Compound & Symmetry & Functional & Unscreened plasma frequency [eV] & rms electron group velocity at E$_F$ [×10⁵ m/s] & ρ$_{0λ}$ product [×10⁻¹⁶ Ω m²] & ħω_p,min [eV] & Maximum plasma energy ħω_p [eV] & ρλ product along the best axis [×10⁻¹⁶ Ω m²] \\
\hline
Mg$_9$In$_2$Sn & #123 & r2SCAN & 6.87 & 10.4 & 11.3 & 6.50 & 7.05 & 10.9 \\
Ni$_3$Cu$_2$Ge$_2$ & #166 & r2SCAN & 5.53 & 5.65 & 9.79 & 4.00 & 6.15 & 8.38 \\
LaAl$_6$ & #125 & r2SCAN & 3.91 & 8.96 & 31.4 & 2.41 & 4.48 & 25.1 \\
Ca$_4$CuAg$_3$ & #25 & r2SCAN & 4.75 & 6.10 & 14.8 & 4.06 & 5.70 & 10.7 \\